Simulation summary

With r²SCAN+rVV10, we obtain for R-3m NaYS2(0001) on R-3m KErTe2(0001) a work of separation (WoS) of 0.90 J/m^2, a shortest nearest-neighbor distance across the interface of 3.00 Å and an interface dipole Δ of 0.18 eV.

Calculations on a W5Si3(110)/Ti(10-10) stack with r²SCAN+rVV10 yield a work of separation (WoS) of 5.08 J/m^2, a shortest nearest-neighbor distance across the interface of 2.51 Å and a Φ(W5Si3) − Φ(Ti) of 0.84 eV.

Calculations on Cu(001) on BaO-ended BaTiO3(001) (cubic perovskite structure) with r²SCAN+rVV10 (remark: this method failed a lab check: a work of adhesion's change between two substrates) yield an interfacial cleavage energy of 0.57 J/m^2, an interfacial work of adhesion (bounded above by 2γ of the metal) of 0.57 J/m^2 and a wetting angle θ of 136 degrees.

Calculations on Fm-3m Na2O(110) on I-4 Cu2ZnSnSe4(100) with r²SCAN+rVV10 yield a work of separation (WoS) of 0.72 J/m^2, a shortest nearest-neighbor distance across the interface of 1.86 Å and an interface dipole Δ of -1.63 eV.

Calculations on P212121 BaSiO3(001) on P63/mmc MoS2(0001) with r²SCAN+rVV10 yield a work of separation (WoS) of 0.34 J/m^2, a shortest nearest-neighbor distance across the interface of 2.98 Å and an interface dipole Δ of -0.48 eV.

With r²SCAN+rVV10, we obtain for a TaRu(101)/tetragonal MoO2(100) stack a work of separation (WoS) of 2.59 J/m^2, a shortest nearest-neighbor distance across the interface of 1.90 Å and a Φ(TaRu) − Φ(MoO2) of -1.42 eV.

With r²SCAN+rVV10, we obtain for a BaMg2Bi2(10-11)/AlInP2(100) [zincblende (110)] stack a work of separation (WoS) of 0.69 J/m^2, a shortest nearest-neighbor distance across the interface of 2.52 Å and an interface dipole Δ of -1.03 eV.

Calculations on P63/mmc V2GaC(0001) on Fd-3m Ge(111) with r²SCAN+rVV10 (remark: this method failed a lab check: work of separation) yield a work of separation (WoS) of 3.11 J/m^2.

With r²SCAN+rVV10, we obtain for a Rh(111)/MoP(10-10) stack a work of separation (WoS) of 4.59 J/m^2, a shortest nearest-neighbor distance across the interface of 2.24 Å and a Φ(Rh) − Φ(MoP) of -0.19 eV.

Calculations on a ZnSnO3(11-20)/AlP(110) stack with r²SCAN+rVV10 yield a work of separation (WoS) of 2.19 J/m^2, a shortest nearest-neighbor distance across the interface of 1.67 Å and an interface dipole Δ of 0.46 eV.

With r²SCAN+rVV10, we obtain for P41212 TeO2(101) on Fmmm Cs2P3(001) a work of separation (WoS) of 0.34 J/m^2, a shortest nearest-neighbor distance across the interface of 2.92 Å and an interface dipole Δ of 1.80 eV.

With r²SCAN+rVV10, we obtain for a Sn(100)/BaO(100) stack (remark: this method failed a lab check: work of separation) a work of separation (WoS) of 0.63 J/m^2.

With r²SCAN+rVV10, we obtain for an YSb(100)/HoS(100) stack a work of separation (WoS) of 0.85 J/m^2, a shortest nearest-neighbor distance across the interface of 3.06 Å and a Φ(YSb) − Φ(HoS) of 1.73 eV.

Calculations on P4/mmm TaRu(101) on Pnma CaSc2O4(001) with r²SCAN+rVV10 (remark: this method failed a lab check: work of separation) yield a work of separation (WoS) of 2.14 J/m^2.

With r²SCAN+rVV10, we obtain for an As2S3(010)/MnF2(100) stack a work of separation (WoS) of 0.28 J/m^2, a shortest nearest-neighbor distance across the interface of 2.80 Å and an interface dipole Δ of -0.50 eV.

With r²SCAN+rVV10, we obtain for P-3m1 Sc2C(01-11) on I-42d AgInTe2(001) (remark: this method failed a lab check: work of separation) a work of separation (WoS) of 1.77 J/m^2.